crystal  case  theory  remark  result
clean TiN(100) surface  reaction [C5H7O2]* + RuCpEt(CO)2 → Et* + [C5H7O2]Ru(C5H5)(CO)2* (RuCpEt(CO)2 = dicarbonyl(cyclopentadienyl)(ethyl)ruthenium) at a full inhibitor layer of acetylacetone (enol) (bound by Hacac → C5H7O2* + ½ H2; 3.4 per nm²), in-plane cell area 1.78 nm²  r2SCAN+rVV10  not checked against measurements; from a constrained structure, not a true saddle  transition-state level, with the zero of energy at the separated reactants 4.17 eV
clean copper (110) surface  reaction Ru(EtCp)2 → C14H17Ru* + H* (by C-H scission; Ru(EtCp)2 = bis(ethylcyclopentadienyl)ruthenium) at a full inhibitor layer of (dimethylamino)trimethylsilane (bound by SiMe3(NMe2) → SiC5H14N* + ½ H2; 1.9 per nm²), less one molecule per cell,, at a gas pressure of 10 Pa, in a 1.08 nm² simulation cell  transition-state theory on optB88-vdW//r2SCAN+rVV10  not checked against measurements; with estimated vibrations  Arrhenius activation energy of the surface reaction starting from the adsorbed state at 250 °C 1.25 eV; lg(k/s⁻¹) for the reaction starting from the adsorbed state, 250 °C 1.0; decadic logarithm of the reverse reaction rate constant, k in s⁻¹, at 250 °C 3.6; log10 of the probability of reaction per gas-surface collision at 250 °C -2.7
a-SiO₂ with an OH site density of 4.1 sites/nm²  (cyclopentadienyl)tris(dimethylamido)hafnium adsorbed on a full inhibitor layer of (dimethylamino)dimethyl(octyl)silane (bound by SiMe2(nOct)(NMe2) + H* → SiC10H23* + C2H7N; 2.8 per nm²), less one molecule per cell,, in-plane cell area 1.45 nm²  transition-state theory on r2SCAN+rVV10  not checked against measurements; a better pose may have been missed; one patch of a glass that a learned potential made; the reference layer relaxed to a lower form; the slab has a lower form; with estimated vibrations  Arrhenius E_des for intact molecular desorption at 250 °C 0.73 eV; log10(A_des / s⁻¹) for molecular desorption at 250 °C 19.1; log10 of the rate coefficient for molecular desorption in s⁻¹ at 150 °C 10.4; log10 of the rate coefficient for molecular desorption in s⁻¹ at 250 °C 12.1
clean ruthenium (0001) surface  Co(CO)3(NO) adsorbed on a full inhibitor layer of (dimethylamino)trimethylsilane (bound by SiMe3(NMe2) → SiC5H14N* + ½ H2; 1.9 per nm²), less one molecule per cell,, in-plane cell area 1.57 nm²  transition-state theory on rev-vdW-DF2//r2SCAN+rVV10  not checked against measurements; with estimated vibrations  Arrhenius E_des for intact molecular desorption at 250 °C 3.30 eV; log10 of the rate coefficient for molecular desorption in s⁻¹ at 150 °C -19.7; log10 of the rate coefficient for molecular desorption in s⁻¹ at 250 °C -12.2; log10 of the rate coefficient for molecular desorption in s⁻¹ at 350 °C -7.1
a-HfO₂ with an OH site density of 6.7 sites/nm²  reaction Hf(OiPr)4 → Hf(OiPr)3* + OiPr* (Hf(OiPr)4 = tetraisopropoxohafnium), at a gas pressure of 10 Pa, in a 2.39 nm² simulation cell  transition-state theory on rev-vdW-DF2//r2SCAN+rVV10  this method missed its lab check on sticking probabilities; one patch of a glass that a learned potential made; other bonds change too; the product can fall back, so it assumes a further step that takes 1 s; the saddle may be that of another motion; with estimated vibrations  log10 of the net rate per site in s⁻¹ at 150 °C, for this reaction in the absence of competing ones -7.4; log10 of the net rate per site in s⁻¹ at 250 °C, for this reaction in the absence of competing ones -6.1; log10 of the net rate per site in s⁻¹ at 350 °C, for this reaction in the absence of competing ones -5.2; log10 of the net rate per site in s⁻¹ at 450 °C, for this reaction in the absence of competing ones -4.8
clean tungsten (110) surface  reaction Hf(NMe2)4 → C8H23HfN4* + H* (by C-H scission; Hf(NMe2)4 = tetrakis(dimethylamido)hafnium) at a full inhibitor layer of benzoic acid (bound by PhCOOH → C7H5O2* + ½ H2; 2.0 per nm²), in-plane cell area 1.48 nm²  r2SCAN+rVV10  -  q_Bader of the reacting C atom at the transition state 0.60 e; q_Bader of the reacting H atom at the transition state -0.26 e